Simulation summary

Crystal	Symmetry	System	Functional	Remark	Result	experiment
hexagonal TlBaSb	P63mc, No. 186	(10-10) surface, 12.6 Å film	HISS	-	computed minimum vertical band gap 0.772 eV	-
tetragonal Ru3Ta2La	P4/mmm, No. 123	(110) surface, 8.9 Å film	HSEsol+SOC	-	computed electronic band gap 0.00 eV	-
SrMgAuAg	R3m	Hf substituting for Sr, 1 in 13	PBEsol	-	near-Fermi-level density of states (DOS, window half-width ≈ 0.4 eV) 0.464 states/eV per atom	-
CdHgZn2Te4	Cm	(010) surface, 8.8 Å film	HSE06	-	computed electronic band gap 2.22 eV	-
cubic AlNi2Ti	Fm-3m, No. 225	-	PBEsol	-	cell length a 5.826 Å	a = 5.872 Å (Cu2MnAl type)
monoclinic GaBi3O6	P21/c, No. 14	(001) surface, 16.2 Å film	HISS+SOC	doubtful: the cells may differ in a second way, such as a distortion that only some of them made, so their differences needn't come from the stated change	conduction band minimum below the vacuum level 2.80 eV	-
orthorhombic CdCu2SiS4	Pmn21, No. 31	Pt dopant on a Cd site, 1 in 4	r²SCAN	-	energy of substitution 2.33 eV	-
cubic Al2NiW	Fm-3m, No. 225	Cu dopant on a Ni site, 1 in 8	r²SCAN	-	near-Fermi-level density of states (DOS, window half-width ≈ 0.4 eV) 0.708 states/eV per atom	-
tetragonal ULi4O5	I4/m, No. 87	(110) surface, 14.2 Å film	PBEsol	-	ionization potential (IP) 5.44 eV	-
hexagonal SnCuLa3Se7	P63, No. 173	Bi dopant on a Se site (site 1 of 3), 1 in 14	DD-r²SCANH	-	computed largest gap near E_F 1.377 eV; computed occupied-unoccupied gap 0.000 eV; net spin magnetic moment per cell 1 μB; largest local magnetic moment (spin contribution) 0.302 μB	-
monoclinic Ga3B5N4As4	Cm, No. 8	neutral As on the B site (site 1 of 5), 32-atom cell	rMS-RPBEl	-	near-Fermi-level density of states (DOS, window half-width ≈ 0.4 eV) 0.085 states/eV per atom	-
monoclinic Ni9Hf2Ca	C2/m, No. 12	-	r²SCAN+rVV10	-	near-Fermi-level density of states (DOS, window half-width ≈ 0.4 eV) 0.865 states/eV per atom; spin polarization P close to the Fermi level -26.66 %; largest local magnetic moment (spin contribution) 0.320 μB	-
CaPbTi2O6	Amm2	neutral Ti vacancy, 30-atom cell, from the pure elements	r²SCAN	-	defect formation energy 13.85 eV	-
monoclinic Mo3Zr2Si4	P21/c, No. 14	(010) surface, 6.7 Å film	PBEsol	-	near-Fermi-level density of states (DOS, window half-width ≈ 0.2 eV) 0.608 states/eV per atom	-
tetragonal AuFrI2Cl	I4/mmm, No. 139	-	HISS	-	computed minimum vertical band gap 1.538 eV	-
NiPbF6	R-3	(10-10) surface, 6.0 Å film	r²SCAN	-	magnetic moment per atom 0.25 Bohr magnetons per atom	-
Fe2Ge	-	(10-10) film, about 11 Å thick, with Co for the outermost Fe	HSE12s	-	computed electronic band gap 0.00 eV	-
thortveitite (Sc2Si2O7)	C2/m	V substituting for Sc, 1 in 8	PBEsol	doubtful	computed largest gap near E_F 2.583 eV	-
orthorhombic tantala	Cmmm, No. 65	Ru dopant on a Ta site, 1 in 8	HSE06	doubtful: differences from other cells or methods may come from unequal k-meshes, smearings or other settings	largest local magnetic moment (spin contribution) 1.704 μB	-
trigonal WMnBaO6	P312, No. 149	-	WC	-	largest local magnetic moment (spin contribution) 2.671 μB	-
antiferroelectric potassium cyanide	-	(001) surface, 10.5 Å film	HSE06	-	conduction band minimum below the vacuum level 0.97 eV	-
orthorhombic Zn3AuMg2	Fmmm, No. 69	-	HISS	-	near-Fermi-level density of states (DOS, window half-width ≈ 0.4 eV) 0.232 states/eV per atom	-
rhombohedral CuCo3Nb2	R-3m, No. 166	-	HISS	doubtful: a missing or small moment may come from starting with too little spin, or none	near-Fermi-level density of states (DOS, window half-width ≈ 0.4 eV) 0.604 states/eV per atom	-
monoclinic CsC2N5	C2/c, No. 15	Ge dopant on a C site (3-fold site), 25% Ge	HSE06	-	computed largest gap near E_F 3.652 eV; computed occupied-unoccupied gap 3.652 eV	-
hexagonal InTi4MgN2	P-6m2, No. 187	-	r²SCAN	-	cell length a 3.072 Å; c lattice constant 14.19 Å; D_calc 5.136 g cm⁻³; average nearest-neighbor distance 2.317 Å; minimum atomic pair distance r_min 2.078 Å	-
rhombohedral Cd3Mg2STe4	R3m, No. 160	(11-20) surface, 8.9 Å film	PBEsol	-	surface energy 0.27 J m⁻²	-
TiZr2S3Se3	-	free-standing 2D crystal	PBEsol	-	conduction band minimum below the vacuum level 5.45 eV	-
tetragonal FeCrNb4B4	P4/m, No. 83	-	PBEsol	-	B_0 270 GPa	-
orthorhombic Pb2MgSSe2	Imm2, No. 44	(100) surface, 4.1 Å film	HSE06	-	conduction band minimum below the vacuum level 2.66 eV	-
tetragonal GaZn4Au	P4/mmm, No. 123	-	PET-OMat-S (machine-learned potential)	-	softest optical mode frequency at q = 0 (negative if unstable) 55.28 cm-1	-
monoclinic HfSSe	Cm, No. 8	free-standing 2D crystal, 1 layer	HISS+SOC	-	conduction band minimum below the vacuum level 4.85 eV	-
CsScCdCl6	P312	neutral Cd-on-Cl antisite, 27-atom cell	r²SCAN	-	net spin magnetic moment per cell 1 μB; largest local magnetic moment (spin contribution) 0.182 μB	-